Task: estimate the TPSS result for Ti2Rh2AsP [P-4m2].
Answer: ΔH_mix relative to TiRhAs (F-43m) and TiRhP (F-43m) 4.943 meV atom⁻¹

Q: What does hybrid DFT (HSE06) give for Mg at the Fe position in Sr2FeO3F [I4mm] (1 in every 4 substituted)?
A: The theoretical largest energy gap near the Fermi level is 2.374 eV, the theoretical gap between the highest occupied and lowest unoccupied levels is 0.000 eV, the total magnetization of the cell is 4 μB and the maximum local spin moment is 4.047 μB.

Q: What does DFT (r2SCAN) give for the (10-10) surface of Ca3NiIn3Ge2 [P-62m] (18.9 Å film)?
A: The E_surf is 0.98 J/m2.

Task: estimate the DFT-PBEsol result for the (001) Ta6Cr5Mn surface [Immm] (6.5 Å thick layer).
Answer: E_surf 3.19 J/m2

Task: estimate the DFT-PBEsol result for the (100) surface of La3NOS2 [C2/m] (7.8 Å film).
Answer: electron affinity χ 2.36 eV

Task: estimate the r²SCAN+rVV10 result for Bi at the Ge position in Ba2Ga3Al4Ge [P-4m2] (1 in every 4 substituted).
Answer: substitution energy 0.67 eV

Task: estimate the r²SCAN+SOC result for an atomically thin sheet of Lu2CAt2 [P-3m1] (layer number N = 1).
Answer: density of electronic states g(E) within roughly 0.2 eV on either side of the Fermi level 0.139 states/eV per atom

Q: What does DFT (r2SCAN) give for EuPdGe3 [I4mm]?
A: The maximum local spin moment is 6.841 μB.

Task: estimate the hybrid DFT (HSE06) result for a neutral O vacancy defect (4-fold site) in CuTi2O5 [C2/c] (32 atoms/cell) (remark: doubtful: a hybrid seldom loses a moment, so this one has probably kept a false state from its start).
Answer: theoretical largest energy gap near the Fermi level 0.654 eV, theoretical gap between the highest occupied and lowest unoccupied levels 0.654 eV, total magnetization of the cell 0.000 μB and maximum local spin moment 0.753 μB

Task: estimate the HSE12s result for a neutral Si vacancy defect (site 8 of 9) in Sn4GeSi9 [Cm] (42 atoms/cell) (remark: doubtful: a label or description may not fit the structure that was computed).
Answer: density of electronic states g(E) within roughly 0.4 eV on either side of the Fermi level 0.135 states/eV per atom

Task: estimate the r²SCAN+SOC result for Sc2RuSn [P4/mmm] (remark: doubtful).
Answer: density of electronic states g(E) within roughly 0.2 eV on either side of the Fermi level 0.298 states/eV per atom

Task: estimate the r²SCAN+rVV10 result for N at the O position (site 3 of 6) in Sc2ZnVO6 [P1] (1 in every 18 substituted) (remark: doubtful: it includes the strain energy of another functional's geometry).
Answer: substitution energy 3.68 eV

Q: What does vdW-DF-cx give for ScZr4Cu [P4/mmm]?
A: The density of electronic states g(E) within roughly 0.2 eV on either side of the Fermi level is 1.213 states/eV per atom.

Q: What does MACE-MPA-0 (machine-learned potential) give for Br at the Te position in Pd6SnTe2 [P31m] (1 in every 12 substituted)?
A: The substitution energy is 1.03 eV.

Task: estimate the DFT-PBEsol result for a neutral Ni vacancy defect in CrNiGe [Cmcm] (24-atom supercell, referenced to the pure elements).
Answer: defect formation energy 0.89 eV

Q: What does DFT-PBEsol give for a neutral F vacancy defect (site 1 of 3) in Mn3ZnF8 [C222] (36-atom supercell, referenced to the pure elements) (remark: not the ground state)?
A: The defect formation energy is 5.06 eV.